Computed values

When monoclinic RhReO2Cl4 (C2/m) is calculated with DFT (PBE), the theoretical band gap is 0.6 eV.
We ran DFT (PBE) on hexagonal Ta3Fe2Si3C (P63/mcm) (no spin) and found that its theoretical band gap is 0.0 eV.
When orthorhombic K2NiPt2Se4 (Fmmm) is calculated with hybrid DFT (HSE06), the theoretical band gap is 1.3 eV.
We ran hybrid DFT (HSE06) on tetragonal MgCdTe2 (P-4m2) and found that its theoretical band gap is 2.3 eV.
When monoclinic Sc2ZrCl4 (P21/m) is calculated with hybrid DFT (HSE06), the theoretical band gap is 0.6 eV.
We ran r2SCAN+rVV10 on monoclinic KTcCl3 (C2/c) and found that its theoretical band gap is 2.1 eV.
We ran hybrid DFT (HSE06) on orthorhombic TlRaCl3 (Pnma) and found that its theoretical band gap is 5.1 eV.
When orthorhombic thallium calcium bromide (Pnma) is calculated with DD-RSH-CAM with spin-orbit coupling, the theoretical band gap is 5.5 eV.
When orthorhombic thallium selenite (Cmc21) is calculated with hybrid DFT (HSE06), the theoretical band gap is 3.2 eV.
We ran DFT (r2SCAN) on tetragonal sodium tetrachlorozincate (I-42m) and found that its theoretical band gap is 5.3 eV.
We ran DFT (PBE) on Rb3LuCl6 (Fm-3m) and found that its theoretical band gap is 4.6 eV.
When Mn2ScO5 (Cmcm) is calculated with DFT (r2SCAN), the theoretical band gap is 0.0 eV.
When orthorhombic lithium metaphosphate (Pbcn) is calculated with hybrid DFT (HSE06), the theoretical band gap is 7.8 eV.
When orthorhombic Rb2Ba(O2)2 (Ibam) is calculated with DD-r2SCANH with spin-orbit coupling, the theoretical band gap is 6.5 eV.
When KCO2F (I41cd) is calculated with hybrid DFT (HSE06), the theoretical band gap is 7.6 eV.
We ran r2SCAN+U on LiCrGe2O6 (C2/c) and found that its theoretical band gap is 3.1 eV.